First-principles data

H at the coincidence interface of Cu(111) with Ta-terminated WC-type TaN(0001), most stable site, one solute atom per 0.66 nm², matched at 4:3 surface cells, rotated by 30°, TaN strained by -0.6% and -0.6% by r²SCAN (remark: an idealized interface, with no sites tried inside the TaN) -> distance between the hydrogen solute and its closest tantalum neighbor 1.94 Å, distance between the hydrogen solute and its closest copper neighbor 2.12 Å, Bader charge of the H solute -0.63 e, V_Vor(H solute) 8.7 Å^3
interstitial H at the coincidence interface of tetragonal MoSi2(110) with bcc Ta(110), most stable site, one solute atom per 1.06 nm², matched at 3:7 surface cells, rotated by 24.7°, Ta strained by 1.4% and -3.1% by r²SCAN (remark: an idealized interface, with no sites tried inside the Ta) -> distance between the hydrogen solute and its closest tantalum neighbor 1.92 Å, Bader charge of the H solute -0.72 e, V_Vor(H solute) 10.2 Å^3
interstitial H at the coincidence interface of Si-terminated CoSi2(111) with bcc Ta(110), energetically preferred site, coverage of one solute per 1.22 nm², surface cells matched 5:8, misorientation 24.7°, Ta in-plane strains 0.5% and -1.5% by r²SCAN (remark: an idealized interface, with no sites tried inside the Ta) -> distance between the hydrogen solute and its closest tantalum neighbor 1.91 Å, Bader charge of the H solute -0.72 e, V_Vor(H solute) 10.3 Å^3